Crystal; Space group; Case; Functional; Remark; Substitution energy E_sub [eV]
TlInP2S7; C2; Ge substituting for P, 1 in 6; DFT (PBE); -; 0.93
Zr₂HfGeO₈; I-4; N_O defect (3-fold site), 1/16 substitution; DFT (PBEsol); -; 5.32
InGaS2; P63mc; Pb substituting for In, 1 in 8; r2SCAN+rVV10; doubtful: it includes the strain energy of another functional's geometry; 1.90
SiC; P3m1; P_Si defect (site 3 of 5), 1/20 substitution; r2SCAN meta-GGA; -; 2.04
ordered Na₀.₅Li₀.₅TaO₃; R3; Mg_Li defect, 1/4 substitution; PET-OMat-S (machine-learned potential); -; -0.35
ordered Ga₀.₇₅Al₀.₂₅N; P3m1; As_N defect (site 3 of 4), 1/16 substitution; DFT (PBE); -; 3.48
LiBeAs; P4/nmm; Ge_As defect, 1/8 substitution; DFT (PBEsol); doubtful; 1.15
Ge₃SSeTe; P3m1; Al_Ge defect (next to 3 S and 3 Se), 1/12 substitution; DFT (PBEsol); -; -0.42
zinc-blende ZnSe; -; Al_Zn defect, 1/16 substitution; DFT (PBEsol); -; 1.00
ordered In₀.₈Ga₀.₂Sb; Cm; Pb_In defect (site 3 of 4), 1/12 substitution; PET-OMat-S (machine-learned potential); -; 0.68
ordered Ge₀.₉Si₀.₁; R3m; As_Ge defect (site 4 of 9), 1/36 substitution; DFT-LDA; doubtful; 0.42
Zr2CS MAX phase; P63/mmc; Hf substituting for Zr, 1 in 16; PET-MAD-S 1.6 (machine-learned potential); -; 0.10
Pt3Cd; Pm-3m; Pb substituting for Cd, 1 in 8; PET-OMat-S (machine-learned potential); -; 0.44
MgCdTe2; P-4m2; Bi substituting for Mg, 1 in 8; DFT (PBE); doubtful: it includes the strain energy of another functional's geometry; 3.19
HfSeTe; -; S_Se defect in a sheet, 1/12 substitution; MACE-MPA-0 (machine-learned potential); -; -0.34
ThCr2Si2-type BaPd₂As₂; I4/mmm; Y_Ba defect, 1/5 substitution; r2SCAN+rVV10; doubtful: it includes the strain energy of another functional's geometry; -0.13
NiAs-type NiBi; P63/mmc; As substituting for Bi, 1 in 16; PET-MAD-S 1.6 (machine-learned potential); -; -0.26
PtCuAl₃; P3m1; Co_Cu defect, 1/6 substitution; MACE-MPA-0 (machine-learned potential); -; -0.92
GeFe₂O₄; I4₁/amd; Bi_Ge defect, 1/4 substitution; DFT (PBEsol); doubtful; 1.90
hexagonal H₂CdO₂; -; In_Cd defect, 1 in every 6, with +1% equibiaxial strain parallel to (0001) in the ordered crystal's frame; rev-vdW-DF2; -; -0.04
pyrite-type PdSe₂; -; Cu_Pd defect, 1/8 substitution; DFT (PBEsol); -; 0.52
Ti₃CN₂; P-3m1; Cl_N defect, 1/8 substitution; DFT (PBE); -; 3.59
ordered Ge₀.₁₂₅Si₀.₈₇₅; R3; C_Ge defect, 1/4 substitution; r2SCAN meta-GGA; -; 1.18
InGa3Al2N6; P-4m2; Zn substituting for In, 1 in 4; PET-OMat-S (machine-learned potential); -; 0.27